Calculated properties

1. cubic dysprosium(III) oxide (Dy$_2$O$_3$) (Ia$\bar{3}$), $\mathrm{Al_{Dy}}$, Wyckoff 8a site, 6-fold coordinated by O, mean neighbour distance 2.28 Å: r2SCAN with HSE06 band edges (remark: a further charge may be stable) highest thermodynamically stable charge state 1 e
2. orthorhombic silicon carbodiimide nitride (Si$_2$CN$_4$) (Aea2), $\mathrm{Y_{Si}}$: r2SCAN with HSE06 band edges (remark: this method missed its lab check) highest thermodynamically stable charge state 3 e, lowest value of q among the stable charge states -1 e
3. ordered Hf$_{0.5}$Zr$_{0.5}$O$_2$ (Cmmm), $\mathrm{Ag_{i}}$: DD-RSH-CAM (remark: a further charge may be stable; a lower state may be missing; the carriers may be the host's own; this method missed its lab check) highest thermodynamically stable charge state 3 e, lowest value of q among the stable charge states -1 e
4. orthorhombic lead zirconium oxide, $\mathrm{Gd_{Pb}}$, Wyckoff position 4h, coordinated by 8 O at 2.73 Å on average: r2SCAN with HSE06 band edges (remark: the carriers may be the host's own; this method missed its lab check) highest thermodynamically stable charge state 1 e
5. InAl3P4 (P-43m), Zr on In's site, an ordered alloy: hybrid DFT (HSE06) (remark: a further charge may be stable; this method missed its lab check) highest thermodynamically stable charge state 1 e, lowest value of q among the stable charge states 0.00 e
6. cubic ordered Ga$_{0.875}$Al$_{0.125}$As (F$\bar{4}$3m), $\mathrm{Ru_{Ga}}$, atomically ordered alloy, substitution at the 4a Wyckoff site, 4 neighbouring As atoms, average site–As distance 2.46 Å: DD-RSH-CAM highest thermodynamically stable charge state 1 e
7. monoclinic Al$_7$BN$_8$ (Cm), $\mathrm{Ni_{i}}$, ordered alloy: DD-RSH-CAM (remark: a lower state may be missing; this method missed its lab check) highest thermodynamically stable charge state 2 e
8. zinc-blende Ge$_{0.5}$Si$_{0.5}$, Si-site vanadium: r2SCAN with HSE06 band edges (remark: a charge may not be stable; a further charge may be stable; this method missed its lab check) highest thermodynamically stable charge state 0.00 e
9. luzonite Ga$_{0.75}$Al$_{0.25}$As (P$\bar{4}$3m), $\mathrm{Au_{Al}}$, ordered alloy: r2SCAN with HSE06 band edges (remark: a lower state may be missing) highest thermodynamically stable charge state 0.00 e
10. cubic ordered Mg$_{0.125}$Zn$_{0.875}$Se (F$\bar{4}$3m), $\mathrm{P_{i}}$, ordered alloy: DD-RSH-CAM (remark: a lower state may be missing; the guest may have taken a host atom's site; a further charge may be stable; this method missed its lab check) highest thermodynamically stable charge state 3 e
11. cubic ordered In$_{0.75}$Al$_{0.25}$As (P$\bar{4}$3m), $\mathrm{Ag_{i}}$, ordered alloy: DD-RSH-CAM (remark: a lower state may be missing; this method missed its lab check) highest thermodynamically stable charge state 1 e, lowest value of q among the stable charge states 0.00 e
12. orthorhombic ordered Mg$_{0.5}$Zn$_{0.5}$O (Pmc2$_1$), $\mathrm{Li_{Mg}}$, ordered alloy: r2SCAN with HSE06 band edges (remark: a further charge may be stable; this method missed its lab check) highest thermodynamically stable charge state 0.00 e, lowest value of q among the stable charge states -1 e
13. cubic ordered ZnSe$_{0.25}$S$_{0.75}$ (P$\bar{4}$3m), $\mathrm{Rh_{Zn}}$, ordered alloy: r2SCAN with HSE06 band edges (remark: a charge may not be stable) highest thermodynamically stable charge state 2 e
14. monoclinic tetraboron carbide (B$_4$C) (Cm), $\mathrm{Ar_{i}}$: r2SCAN with HSE06 band edges (remark: the carriers may be the host's own; a lower state may be missing; the guest may have taken a host atom's site) highest thermodynamically stable charge state 2 e, lowest value of q among the stable charge states -2 e
15. normal spinel magnesium aluminum oxide, Al-site vanadium: hybrid DFT (HSE06) (remark: this method missed its lab check) highest thermodynamically stable charge state 2 e, lowest value of q among the stable charge states -1 e
16. zinc-blende ZnS (F$\bar{4}$3m), $\mathrm{Pt_{Zn}}$: DD-RSH-CAM (remark: a charge may not be stable) highest thermodynamically stable charge state 2 e, lowest value of q among the stable charge states -2 e
17. C-type lanthanum(III) oxide, $\mathrm{Pd_{i}}$: hybrid DFT (HSE06) (remark: a further charge may be stable; a lower state may be missing; this method missed its lab check) highest thermodynamically stable charge state 4 e
18. inverse spinel zinc orthostannate (P4<sub>1</sub>22, No. 91), K at the Zn position, 4c site, 4-fold coordinated by oxygen, average site–O distance 1.99 Å: DD-RSH-CAM (remark: a lower state may be missing; a further charge may be stable; this method missed its lab check) highest thermodynamically stable charge state 1 e, lowest value of q among the stable charge states -1 e
19. InAl7N8 (Cm), Se on N's site, an ordered alloy, on the 2a site with 4 Al neighbours at a mean 1.94 Å: r2SCAN with HSE06 band edges (remark: a further charge may be stable; this method missed its lab check) highest thermodynamically stable charge state 1 e, lowest value of q among the stable charge states 0.00 e
20. tetragonal PbTiO3 (P4mm), Be on Ti's site: DD-RSH-CAM (remark: a further charge may be stable) highest thermodynamically stable charge state 0.00 e, lowest value of q among the stable charge states -2 e
21. monoclinic ordered Sc$_{0.125}$Al$_{0.875}$N (Cm), $\mathrm{K_{Sc}}$, ordered alloy: hybrid DFT (HSE06) (remark: a further charge may be stable) highest thermodynamically stable charge state 2 e, lowest value of q among the stable charge states -2 e
22. monoclinic ZrO2 (P21/c), Rh on Zr's site: r2SCAN with HSE06 band edges (remark: a further charge may be stable) highest thermodynamically stable charge state 2 e
23. tetragonal BaTiO3 (P4mm), vanadium (V, which isn't a vacancy) on Ba's site: DD-RSH-CAM (remark: the perfect host is probably unstable at 0 K; this method missed its lab check) highest thermodynamically stable charge state 3 e, lowest value of q among the stable charge states 0.00 e
24. triclinic ordered GeSe$_{0.75}$S$_{0.25}$ (P$\bar{1}$), $\mathrm{Ir_{Ge}}$, at the 2i position of the ordered alloy, a site surrounded by 1 S and 2 Se atoms at 2.53 Å on average: DD-RSH-CAM highest thermodynamically stable charge state 1 e
25. InAlP2 (P-4m2), interstitial Pt: hybrid DFT (HSE06) (remark: a lower state may be missing; this method missed its lab check) highest thermodynamically stable charge state 1 e, lowest value of q among the stable charge states 0.00 e
26. antimonselite (antimony(III) selenide), $\mathrm{H_{i}}$: r2SCAN+rVV10 with HSE06 band edges (remark: a lower state may be missing) highest thermodynamically stable charge state 1 e, lowest value of q among the stable charge states -1 e
27. zircon (ZrSiO$_4$), $\mathrm{Au_{Zr}}$: r2SCAN with HSE06 band edges (remark: a charge may not be stable; the carriers may be the host's own) highest thermodynamically stable charge state 3 e
28. cubic ordered In$_{0.25}$Al$_{0.75}$As (P$\bar{4}$3m), $\mathrm{P_{Al}}$, ordered alloy: hybrid DFT (HSE06) highest thermodynamically stable charge state 2 e
29. cubic zinc telluride, $\mathrm{As_{i}}$: DD-RSH-CAM (remark: a lower state may be missing; a charge may not be stable; a further charge may be stable; this method missed its lab check) highest thermodynamically stable charge state 3 e
30. cubic ordered Mg$_{0.75}$Cd$_{0.25}$Te (P$\bar{4}$3m), $\mathrm{Sb_{Te}}$, ordered alloy: DD-RSH-CAM (remark: this method missed its lab check) highest thermodynamically stable charge state 3 e, lowest value of q among the stable charge states -1 e
31. rhombohedral bismuth triselenide, $\mathrm{Br_{Se}}$, at the 6c position, 3 × Bi at ⟨d⟩ = 2.85 Å: hybrid DFT (HSE06) (remark: a further charge may be stable; this method missed its lab check) highest thermodynamically stable charge state 1 e, lowest value of q among the stable charge states 0.00 e
32. cubic ordered Mg$_{0.25}$Zn$_{0.75}$Se (P$\bar{4}$3m), $\mathrm{K_{Mg}}$, ordered alloy: DD-RSH-CAM (remark: a further charge may be stable; this method missed its lab check) highest thermodynamically stable charge state 1 e, lowest value of q among the stable charge states -1 e